Simulation summary

parallel bilayer of ZrS2 on GaSe in AbbA AbC stacking, stacking listed bottom to top, anions in uppercase, layers strained to a common in-plane lattice constant
functional: rev-vdW-DF2
remark: not checked against measurements; sensitive to the choice of valence shells
stacking energy relative to AbbA BcA: 68.03 meV per unit cell
interlayer distance between facing atomic planes: 3.624 Å